Simulation summary

compound  theory  interface dipole [eV]
bilayer with bismuth telluroiodide on top of bismuth tellurochloride  r²SCAN+rVV10  -0.002
rhombohedral Ge₄As₂Te₇(0001)/α-Cr₂O₃(0001)  r²SCAN+rVV10  0.38
P4mm BaTiO3(100) on Pm-3m SrTiO3(100)  r²SCAN+rVV10  2.97
C49 zirconium disilicide (010)/cubic SiGe(110)  r²SCAN+rVV10  -0.35
hexagonal Zr₅Al₃C(0001)/hexagonal CaAgAs(101̄0)  r²SCAN+rVV10  -0.09
bilayer with HfSSe on top of palladium diselenide  r²SCAN+rVV10  0.028
Bi2Te3 on PbI2  r²SCAN+rVV10  0.063
hexagonal Ta₂AlC(0001)/monoclinic HZO(001) [ferroelectric hafnia (100)]  r²SCAN+rVV10  0.85
bilayer with bismuth tellurochloride on top of tin disulfide  r²SCAN+rVV10  -0.017
bilayer with tellurium dioxide on top of BiITe  r²SCAN+rVV10  -0.021
tantalum nitride (112̄0) (P6̄2m)/rock-salt nickel oxide (100)  r²SCAN+rVV10  0.38
cubic Cu₃VS₄(110)/cubic lanthanum aluminate (110)  r²SCAN+rVV10  1.46